{"compound": "SrAl2Se4", "space_group": "P4/nbm, No. 125", "method": "AM05", "formation energy [eV/atom]": -1.2}
{"compound": "IrNiSi2", "space_group": "Pmn2_1, No. 31", "method": "vdW-DF", "density of states within about 0.2 eV of the Fermi level [states/eV per atom]": 0.177}
{"compound": "ordered Ba0.25Ca0.75S", "space_group": "Cmmm, No. 65", "method": "PBEsol", "bulk modulus [GPa]": 57}
{"compound": "Sc2RuNi", "space_group": "P4/mmm", "method": "HSE06", "remark": "without LO-TO splitting", "highest zone-center phonon [cm-1]": 321}
{"compound": "ScIn2Te2S2", "space_group": "Cm, No. 8", "method": "r²SCAN", "remark": "without LO-TO splitting", "highest zone-center phonon [cm-1]": 265}
{"compound": "hafnium silicate (HfSiO4)", "space_group": "P6_3mc, No. 186", "method": "MACE-MPA-0 (machine-learned potential)", "formation energy [eV/atom]": -3.2, "expt.": "HfSiO4 (hafnon (zircon structure), I41/amd): formation enthalpy = -2050.6 kJ/mol (298 K, drop solution calorimetry)"}
{"compound": "YRh2PtB", "space_group": "P4/mmm, No. 123", "system": "lattice parameters set to LaRh2PtB values", "method": "SCAN", "computed band gap [eV]": 0.0}
{"compound": "SrTiN2", "space_group": "I-42d", "method": "optB88-vdW", "electron effective mass [m_e]": 1.39}
{"compound": "monoclinic dicopper tin trisulfide", "system": "under uniaxial strain of +1% in the [001] direction", "method": "N12", "energy relative to the unstrained cell [meV/atom]": 0.375, "uniaxial stress, positive in tension [GPa]": 0.826}
{"compound": "yttrium bromide (YBr3)", "space_group": "C2/m, No. 12", "method": "r2SCAN+rVV10", "remark": "without LO-TO splitting", "highest zone-center phonon [cm-1]": 221}
{"compound": "β-tellurium trioxide", "method": "DD-RSH-CAM", "computed smallest direct gap [eV]": 3.945}
{"compound": "ordered Mo0.25W0.75", "space_group": "Immm, No. 71", "system": "lattice parameters set to TaW3 values", "method": "SevenNet-l3i5 (machine-learned potential)", "lowest optical phonon at the zone centre (negative if imaginary) [cm⁻¹]": 102.3}
{"compound": "ordered Mg0.25Cd0.25Zn0.5S", "space_group": "R3m, No. 160", "system": "under uniaxial strain of -3.6% in the [11-20] direction", "method": "HSE06", "computed smallest direct gap [eV]": 2.663}
{"compound": "YInSe2", "space_group": "R3m", "method": "PBEsol", "volume [Å³/atom]": 27}
{"compound": "Hf2PtNi", "space_group": "Amm2, No. 38", "method": "PBEsol", "Poisson's ratio (Hill average)": 0.369, "longitudinal speed of sound in a polycrystal [km/s]": 4.085, "transverse speed of sound in a polycrystal [km/s]": 1.860, "elastic Debye temperature [K]": 242.0}
{"compound": "RbMgSbI6", "space_group": "P312, No. 149", "system": "under 4 GPa", "method": "HSE06", "volume [Å³/atom]": 38}
{"compound": "In5SnSb3Te", "space_group": "P1, No. 1", "system": "ε = -3.6% along [010], all other strain components zero", "method": "r²SCAN", "lowest optical phonon at the zone centre (negative if imaginary) [cm⁻¹]": 45.34}
{"compound": "Cs2AuBr", "space_group": "Fm-3m, No. 225", "method": "r²SCAN", "remark": "without LO-TO splitting", "highest zone-center phonon [cm-1]": 71}
{"compound": "Cu6ZnAl", "space_group": "P-6m2, No. 187", "method": "PET-OMAD-S (machine-learned potential)", "elastic constant C44 [GPa]": 46.04, "Poisson's ratio (Hill average)": 0.328, "longitudinal speed of sound in a polycrystal [km/s]": 5.027, "transverse speed of sound in a polycrystal [km/s]": 2.542, "elastic Debye temperature [K]": 372.0}
{"compound": "YAu3P", "space_group": "P4mm", "method": "rSCAN", "formation energy [eV/atom]": -0.6}
{"compound": "Na2In2OSe3", "space_group": "C2", "system": "on the lattice of Na2Ga2OSe3", "method": "HISS", "lowest optical phonon at the zone centre (negative if imaginary) [cm⁻¹]": 62.18}
{"compound": "Sr2Zn2In2GaPb3", "space_group": "C2, No. 5", "method": "PBEsol", "bulk modulus [GPa]": 42}
{"compound": "Tl3NbS4", "space_group": "I-43m, No. 217", "method": "DD-r2SCANH+SOC", "computed band gap [eV]": 3.0, "expt.": "band gap = 2.58 eV"}
{"compound": "FrCs3At4", "space_group": "Im-3m, No. 229", "method": "r2SCANh", "energy of mixing from FrAt and CsAt in the Pm-3m structure [meV/atom]": 0.714}
{"compound": "V3Mo5", "space_group": "Im-3m, No. 229", "method": "r2SCAN+SOC", "computed band gap [eV]": 0.0}
{"compound": "Mg2TaN3", "space_group": "C2/c, No. 15", "method": "PET-MAD-S 1.6+D3(BJ) (machine-learned potential)", "volume [Å³/atom]": 12}
{"compound": "BeAu2SiSe4", "space_group": "I-42m, No. 121", "method": "PET-OMAD-S (machine-learned potential)", "volume [Å³/atom]": 22}
{"compound": "K2CaTe2", "space_group": "Ibam", "method": "PBEsol", "electron effective mass [m_e]": 0.29}
{"compound": "ordered HgSn0.5Si0.5P2", "space_group": "I-4, No. 82", "method": "PBEsol", "hole mass (harmonic mean over directions) [m_e]": 0.142, "shear modulus (Hill average) [GPa]": 35.53, "Young's modulus (Hill average) [GPa]": 91.97, "elastic constant C11 [GPa]": 106.9, "elastic constant C12 [GPa]": 57.22}
{"compound": "VNi", "space_group": "P2_1/m, No. 11", "system": "under uniaxial strain of -0.8% in the [010] direction", "method": "r²SCAN", "lowest optical phonon at the zone centre (negative if imaginary) [cm⁻¹]": 136.7}
{"compound": "CdGa4P4Se", "space_group": "R3m, No. 160", "method": "PBEsol", "formation energy [eV/atom]": -0.4}
{"compound": "ordered Sr0.5Ca0.5TiN2", "space_group": "P4mm, No. 99", "method": "HSE06", "computed band gap [eV]": 2.0}